Al3Hf (space group I4/mmm), 0.2 at.% excess Hf, D022 structure / r2SCAN + dilute-defect thermodynamics (remark: this method missed its lab check on diffusion in compounds; a lower path may exist) / Q_eff (E_f + Em) for diffusion via Hf interstitials, ⊥ c, 300 °C 2.61 eV
the reaction 13 Al(CH3CH(CH2)CH3)3(g) + 2 IrF6(g) → Ir2Al9(s) + 4 AlF3(g) + 39 CH3C(CH2)CH3(g) + 39/2 H2(g) / optB88-vdW//rev-vdW-DF2 (remark: this method missed its lab check, putting depositions too far uphill) / ZPE-uncorrected reaction energy (electronic energies only) -4.60 eV / Gibbs reaction energy at 200 °C, all gases at 1 bar each -43.73 eV / Gibbs reaction energy at 300 °C, all gases at 1 bar each -50.69 eV / Gibbs reaction energy at 400 °C, all gases at 1 bar each -57.67 eV
4H-SiC, nearest-neighbor S_C–C_i pair, on the quasi-cubic site of C, net spin 1 μB at charge +3 and 0 μB at charge +2, in a metastable form at charge +2 / HSE06 (remark: the pair isn't bound at some charges; such barriers missed their lab check, and real ones can be far lower) / Eb,p (classical, CC diagram, q = +2 before capture) 0.01 eV / Marcus hole-capture barrier, q = +2 0.00 eV
gaseous La(NH2), name: amidolanthanum / binary-encounter-Bethe (BEB) theory on G0W0 levels//ωB97X-D3(BJ) (remark: not checked against measurements) / maximum of the total ionization cross section σ_ion(E) for electron collisions 11.7 Å² / electron energy at the peak of the ionisation cross section 46 eV
added lanthanum atom in densified amorphous SiO2, charge 0, mean over cells' lowest sites / r2SCAN (remark: this method missed its lab check; the glass is a bond-switching model) / shortest La–X distance (X = any atom) 2.14 Å
water attack on cluster-modeled SiGe (Ge(SiH3)(OH)2-SiH3) with Ge-Si bond rupture in aqueous solution, 2 further explicit waters, in pure water, direct path with no adduct / ωB97M-V/SMD//B3LYP-D4 (remark: this method missed its lab check) / G_rel of the reactant complex (RC) at 25 °C, with the infinitely separated reactants set to zero 16.7 kJ mol⁻¹ / Gibbs free energy of the first transition state (Ge-O bond formation and Ge-Si bond cleavage) relative to the separated reactants at 25 °C 163.8 kJ mol⁻¹ / Gibbs free energy of the intermediate (bond cleaved, new group on the central atom) relative to the separated reactants at 25 °C 158.4 kJ mol⁻¹ / ΔG of the product complex vs. separated reactants (25 °C) -12.1 kJ mol⁻¹
rutile TiO2 (space group P42/mnm), point defect Co_Ti, charge +1, spin 1, about C1 symmetry, nucleus: Ti with 6 O at 1.82 to 2.17 Å, 2.17 Å from the atom with the most spin / DD-PBE0 on HSE06 geometries (remark: this charge is never the stable one) / Voronoi spin population of the atom -0.013 electrons
fcc Rh Σ11 (113)[1-10] symmetric tilt GB with Mo at the boundary, substituting for Rh, 2.78 solute atoms per nm² / LAK + Landauer transport (remark: the same calculation in r2SCAN missed its lab check on pure metals' clean boundaries; the solute hardly binds there; the solute's site lies off the boundary plane; may not be converged) / additional specific resistance due to the solute 0.094 fΩ m² / resistance–area product (RA) 0.280 fΩ m² / average probability of electron reflection 40.1 % / Landauer conductance per unit area 1.430 ×10¹⁵ S/m²
baddeleyite-type HfO2, nearest-neighbor Sn_Hf–Cu_i pair, charge 0, spin 1/2, about C1 symmetry, nucleus: O with 1 Sn at 2.15 Å and 3 Hf at 2.15 to 2.23 Å, 2.15 Å from the atom with the most spin / HSE06 (remark: this charge is never the stable one) / smallest-magnitude principal value of the ¹⁷O hyperfine tensor -35.4 MHz / oxygen-17 hyperfine interaction tensor eigenvalue with the middle absolute value -35.5 MHz / oxygen-17 hyperfine interaction tensor eigenvalue farthest from zero -59.9 MHz / core correction A1c to the ¹⁷O Fermi-contact hyperfine coupling 6.09 MHz
amorphous Ga-Zn oxide (Ga:Zn = 1:5), Zn atom (bonded to 4 O; to 3 O without the defect; 2.54 Å from the defect) at interstitial H (charge +1; as a hydroxyl; nearest metals Zn at 2.4 Å, Zn at 2.5 Å, Zn at 2.6 Å, Zn at 2.6 Å and Ga at 2.8 Å) / LAK on r2SCAN geometries (remark: such values missed their lab check; a learned potential made the glass) / QCC C_Q for Zn-67 28.0 MHz
pristine Ge(100) in the p(2×2) buckled-dimer reconstruction after an uptake of 1.6 Cl atoms nm⁻², recoil ejection of Cl from the surface, kick along the outward normal to the Cl atom, which has 1 Cl-Ge bond to the surface and is outermost, 1.28 nm² cell at 0 K / r2SCAN (remark: Bader's method divides the host's own bonds unreliably) / mean Bader charge ⟨q_Ge⟩ of its bonding partners before the recoil 0.46 e
hydroxyl-covered monoclinic ZrO2(001) with 7.5 bridged OH groups per nm², band of the O-H stretch of hydrogen-bonded OH bonded to two Zr (2 modes per cell) at the reacting site before the step O-H* + HfCl4 → O-HfCl3* + HCl, 1.1 nm² cell / rev-vdW-DF2 (remark: not checked against measurements) / integrated IR absorption intensity per cell, polarised along the surface normal 7.8 km/mol
first saddle point on the reaction path for Sc–O bond rupture by H3PO4 in water-solvated ScCl2(H2O)-OSc(OH)2(H2O) (cluster model for Sc2O3), 3 further explicit waters, etchant at 1 mol/L, a path on which the metal first binds the new group; at this point: Sc-O forms / B3LYP-D4/C-PCM / length of the Sc–O bond to the leaving group 2.021 Å / unsigned wavenumber of the imaginary mode 80 1/cm / length of the forming Sc–O bond 3.041 Å / bond angle between the attacking and departing groups 82 °
TaS3 (space group C2/m), r2SCAN structure, axes b < c < a / r2SCAN+SOC (remark: without dispersion, so weakly bound layers or chains may lie too far apart) / ρ×λ figure of merit (constant mean free path, from the isotropic average of the conductivity tensor) 69.3 ×10⁻¹⁶ Ω m²
clean Si-Co-Si trilayer-terminated CoSi2(111), surface Si atom (bonded to 3 Co and 2 Si, and to I and Hf of the adsorbate; level with the adsorbate-free surface's top heavy atom; one of 2 alike) beside intact adsorbed HfI4, coverage 0.91 per nm² / r2SCAN+rVV10 (remark: at best metastable, as a reacted form is lower) / minimum bond distance r_min(Si–Co) 2.18 Å / Si-Co bond length (max) 2.30 Å / length of the shortest silicon–silicon bond 2.56 Å / longest Si–Si bond length 2.58 Å / surface–adsorbate Si–I bond length 2.79 Å / surface–adsorbate Si–Hf bond length 2.97 Å
Al(CH3)3 adsorbed on Al-terminated γ-TiAl(110) precovered with 8.8 CH3 per nm², 1.37 nm² cell / rev-vdW-DF2 (remark: the surface itself rearranges; an adsorbed state may be short-lived; it may split as it lands; the layer has a lower arrangement that the search missed; the search may have missed a lower arrangement of the layer; may include a further rebuilding of the surface; the layer is metastable) / Bader charge on the adsorbate (net) -0.02 e / ΔΦ (after minus before adsorption) 0.25 eV / maximum harmonic vibrational wavenumber of the adsorbate 3005 1/cm
Ni2Al3 (space group P-3m1), diffusion of interstitial nitrogen / RPBE on rescaled r2SCAN geometries (remark: not checked against measurements; the lowest interstitial has a host atom off its site, which may take a high barrier to reach; in the undisturbed crystal it would dissolve less, bind to vacancies more strongly and perhaps move faster; one hop wasn't confirmed by a DFT saddle, so a barrier may be higher; reaching this path from the most stable site may cost more) / classical energy barrier to three-dimensional migration (no ZPE) 1.91 eV / 3D diffusion barrier with r2SCAN zero-point correction 1.89 eV
diamond (C), nearest-neighbor Sn_C–V_C pair, charge 0, spin 1, about D3d symmetry, nucleus: C with 4 C at 1.51 to 1.55 Å, 1.51 Å from the atom with the most spin, mean of 6 alike / DD-PBE0 on HSE06 geometries / isotropic HFCC for ¹³C -4.45 MHz / dipolar ¹³C hyperfine coupling constant T (A∥ = a_iso + 2T) 0.44 MHz / Voronoi spin population of the atom 0.000 electrons
Si (space group Fd-3m), substitutional W on the Si site at the 30° Shockley partial dislocation, Burgers vector 1/6⟨112⟩, line along ⟨110⟩, glide plane (111), core structure: glide set, with its core atoms paired along the line, one defect per 15.4 Å of line / dielectric-dependent r2SCAN hybrid on r2SCAN geometries (remark: the same calculation in r2SCAN missed its lab check) / binding energy to the dislocation in charge state 0 (positive = attractive) 0.40 eV
amorphous Ga-Zn oxide (Ga:Zn = 5:1), Ga atom (bonded to 5 O; to 4 O without the defect; 3.32 Å from the defect) at interstitial H (charge -1; as a hydroxyl; nearest metals Ga at 2.2 Å, Zn at 2.5 Å, Ga at 2.5 Å, Ga at 2.7 Å and Ga at 3.1 Å) / LAK on r2SCAN geometries (remark: such values missed their lab check; a learned potential made the glass; metals trap two of the electrons; includes a lasting rearrangement of the glass) / ⁷¹Ga quadrupole coupling constant (C_Q) 9.9 MHz
the reaction CH3C(C)(CH3)NH2* → CH3C(C)CH3* + NH2* on W(110) / r2SCAN+rVV10//rev-vdW-DF2 (remark: not checked against measurements) / reaction energy E_rxn, non-interacting separate adsorbates -0.58 eV
alpha-quartz SiO2 (space group P3221), Tc on Si's site, charge 0, spin 1/2, about C2 symmetry, nucleus: Si with 4 O at 1.61 to 1.62 Å, 3.16 Å from the atom with the most spin, mean of 2 alike / HSE06 (remark: the ground state is unsure; the isotropic part lacks core polarization) / Si-29 contact hyperfine constant -19.2 MHz / b(²⁹Si) (A∥ = a + 2b) -1.74 MHz
bare GaN(10-10), band of the skeletal bend at N bonded to two C and two Ga (mixed with the skeletal bend at Ga bonded to four N; the lower in wavenumber of 2 such; one mode per cell) at the reacting site after the step Hf(NMe2)4 → Hf(NMe2)3* + NMe2*, 1.0 nm² cell / r2SCAN+rVV10 (remark: the product may have lower forms) / relative weight of the specified vibration in the band 40 %
clean Ta(110), surface Ta atom (bonded to 10 Ta, and to Cl of the adsorbate; level with the adsorbate-free surface's top heavy atom; one of 4 alike) beside intact adsorbed MoCl5, coverage 0.81 per nm² / RPBE ΔSCF on r2SCAN+rVV10 geometries (remark: its lab check passed, but had no case like this; at best metastable, as a reacted form is lower) / BE(Ta 4f7/2) relative to the Fermi edge with single-line experimental calibration 22.00 eV / binding energy offset of the tantalum 4f7/2 photoemission peak from the substrate's own peak 0.43 eV